{"compound": "hydroxylated monoclinic ZrO2(-111), with 4.5 bridging OH per nm²", "system": "surface Zr atom (bonded to 7 O, and to O of the adsorbate; 1.7 Å below the adsorbate-free surface's top heavy atom) beside intact adsorbed Si(OEt)4, coverage 0.75 per nm²", "method": "HSE06 ΔSCF on r2SCAN+rVV10 geometries", "remark": "its lab check passed, but had no case like this; a bond of the surface opens; less sure for a transition metal in a compound", "core-level Zr 3d5/2 binding-energy shift (relative to the substrate's own line) [eV]": 0.32}